DFT results

Formula & Space group & Theory & Result \\
\hline
B₂FeNb & Pnma & r2SCAN & main component Vzz of the EFG tensor at Nb 4.24 ×10²¹ V/m²; quadrupole asymmetry parameter for niobium 1; Nb quadrupolar coupling magnitude 32.8 MHz; frequency of the uppermost Nb NQR line 5.00 MHz; main component Vzz of the EFG tensor at Fe 3.19 ×10²¹ V/m²; quadrupole asymmetry parameter for iron 0.75 \\
Bi₂FeLa₆ & P-62m & r2SCAN+rVV10 & main component Vzz of the EFG tensor at Fe -6.41 ×10²¹ V/m²; quadrupole asymmetry parameter for iron 0.12; main component Vzz of the EFG tensor at Bi -4.57 ×10²¹ V/m²; quadrupole asymmetry parameter for bismuth 0.48; Bi quadrupolar coupling magnitude 46.6 MHz; frequency of the uppermost Bi NQR line 7.62 MHz \\
Ba₄BiInO₈ & Cmmm & r2SCAN & main component Vzz of the EFG tensor at Bi -4.96 ×10²¹ V/m²; quadrupole asymmetry parameter for bismuth 0.27; Bi quadrupolar coupling magnitude 50.6 MHz; frequency of the uppermost Bi NQR line 8.38 MHz; main component Vzz of the EFG tensor at In -13.5 ×10²¹ V/m²; quadrupole asymmetry parameter for indium 0.03 \\
BaN₄Nb₂ & Cc & r2SCAN & main component Vzz of the EFG tensor at Ba -12.4 ×10²¹ V/m²; quadrupole asymmetry parameter for barium 0.71; Ba quadrupolar coupling magnitude 70.8 MHz; frequency of the uppermost Ba NQR line 38.3 MHz \\